Compound; Space group; System; Theory; First-shell In bond distance (max.) [Å]; Mean lateral strain ε_lat [%]
In6Se7 (indium selenide); No. 11; uniaxial [100] strain of +1%; PBE; 3.499; -0.330